Calculated properties

[HSE06] MgO (space group Fm-3m), Ni on Mg's site, charge +1, spin 1/2, about D4h symmetry, nucleus: Mg with 6 O at 2.07 to 2.31 Å, 4.25 Å from the atom with the most spin, mean of 4 alike (remark: the isotropic part lacks core polarization): isotropic ²⁵Mg hyperfine coupling a = -0.53 MHz, axial ²⁵Mg hyperfine coupling b (A∥ = a + 2b) = -0.06 MHz